| formula | space group | case | functional | remark | result |
|---|---|---|---|---|---|
| Cr₈Hf₂TaW | P-4m2, No. 115 | - | DFT-r2SCAN | - | single-crystal elastic constant C33 338.0 GPa; single-crystal elastic constant C44 96.55 GPa; polycrystalline Poisson's ratio ν (Hill average) 0.339; longitudinal sound velocity v_l (polycrystalline) 5.602 km s⁻¹; shear sound speed (polycrystalline) 2.768 km s⁻¹; Debye temperature from elastic wave velocities 384.7 K |
| Ba₃O₄Pb | Cmmm, No. 65 | - | TPSS | doubtful | electron effective mass 0.67 mₑ |
| BaGaPd₂ | Pmmn, No. 59 | - | DFT (LDA) | - | electronic density of states near the Fermi level (within about 0.2 eV) 0.370 states/eV per atom |
| AlAsGa₂Se₃ | Cm, No. 8 | - | PET-MAD-S 1.6 (machine-learned potential) | - | V/N 24.6 Å³ per atom |
| C₁₀H₄Br₂N₄S₄ | P2₁/c, No. 14 | - | HSE06+D3(BJ) | - | computed minimum direct band gap 1.952 eV |
| Mo₃NbS₇Se | Cm, No. 8 | - | r2SCAN+D3(BJ) | - | ρ_calc 5.112 g/cm^3; mean nearest-neighbour distance 2.419 Å; length of lattice vector a 25.19 Å; lattice parameter b 3.232 Å; unit cell dimension c 5.600 Å; conventional unit-cell parameter β 102.8 ° |
| CCePRu₂ | Cmcm, No. 63 | under biaxial strain of +2.25% in the (001) plane, other dimensions fixed | PET-OMat-S (machine-learned potential) | - | strain energy 19.26 meV per atom; average in-plane normal stress (+ tensile, − compressive) 8.621 GPa |
| BaF₆Mo | R-3, No. 148 | +1.12% shear, axes [11-20] and [0001] | DFT-PBEsol | - | mean nearest-neighbour distance 2.030 Å; distance from fluorine to the closest atom in its first coordination shell 1.955 Å; largest F–ligand distance in the first coordination shell 1.958 Å |
| MgSc4Ag2Zn | R-3m | - | optB86b-vdW | - | electronic density of states near the Fermi level (within about 0.2 eV) 1.078 states/eV per atom |
| FePt₅ | Cmmm, No. 65 | NSP calculation | DFT-r2SCAN | doubtful: it includes the strain energy of another functional's geometry | energy difference E − E(FM start) 2155 meV per Fe atom |
| ordered Hf₀.₂₅Zr₀.₇₅O₂ | C2/m, No. 12 | - | AM05 | - | computed minimum direct band gap 3.531 eV |
| Br₂GeI | C2/m, No. 12 | at 1 GPa | DFT (LDA) | - | m_h* (harmonic average over directions) 2.052 mₑ |
| C10H6O6 | C2/c | at 3 GPa | HSE06+D3 | - | computed minimum direct band gap 3.217 eV |
| Al₄Ni₅W | P4/mmm, No. 123 | - | PET-OMat-S (machine-learned potential) | - | V/N 12.2 Å³ per atom |
| O₂Si | Cc, No. 9 | (001) biaxial strain, ε = +0.75% | DFT-PBEsol | - | strain energy 0.046 meV per atom; average in-plane normal stress (+ tensile, − compressive) 0.456 GPa |
| Sc₂SeTe₂ | R3m, No. 160 | - | OFR2 | - | computed band-gap energy 0.56 eV |